a mean-field microkinetic model on r²SCAN+rVV10//rev-vdW-DF2 (worse than guessing on published processes) predicts that thermal Ir ALD on Ir(211) (Ir(acac)3 + HCOOH) (doses: 10 Pa for 2 s then 100 Pa for 10 s, with 5 s purges, acac: acetylacetonate) (remark: this model missed its lab check; every site acts as a step edge in the model; the model has no sink for the precursor's carbon, so any that stays limits growth; no growth of Ir, with solid C favoured; that may be false, as this functional puts deposition too far uphill) has a net areal density of Ir atoms added per cycle at 100 °C of 0.00 atoms/nm² and a net areal density of Ir atoms added per cycle at 200 °C of 0.00 atoms/nm².
r²SCAN + Landauer transport gives the (32-54) twin boundary in WC-type MoP (remark: this method missed its lab check on pure metals' clean boundaries) a RA of 2.08 fΩ m², a ⟨R⟩, average electron reflection probability of 58.6 % and a Landauer conductance per unit cross-sectional area of 0.2817 ×10¹⁵ S/m².
DFT-HSE06 gives interstitial C near the interface of nitrided SiO2 on 4H-SiC(11-20) (depth 0.9 Å in 4H-SiC (interface 2), coordination 1C+2Si for q = +2, 4Si for q = -2) (remark: one site in one model; the defect moves or rebonds away from this site; this method missed its lab check) an isotropic C-13 hyperfine coupling of the atom with the largest spin density, charge state -1 of 50.3 MHz.
RPBE on rescaled r²SCAN geometries gives the Ru-O pair (Ru on Ni's site and O off-centre on a vacant Ni site) in NiAl (space group Pm-3m) (CsCl type structure, 108-site supercell, 3.25 Å apart, on lattice sites 2.86 Å apart, sharing 2 host neighbours, O beside 4 Al and 1 Ni) (remark: not checked against measurements; may include binding to the vacancy beside O) an Eb (positive if bound) of -0.032 eV.